Crystal; Space group; Method; Result
HfTiLi2; P4mm; DFT (r2SCAN); "phonon-limited basal-plane resistivity at room temperature 38.76 μΩ·cm; phonon-limited resistivity along the c axis at room temperature 37.13 μΩ·cm; electron-phonon coupling constant λ 0.440; electronic MFP λe (T = 300 K) 5.381 nm"
orthorhombic GaSi₂Y₂; Immm, no. 71; r2SCAN+D3(BJ)-ATM; mean atomic volume 20.2 Å³ per atom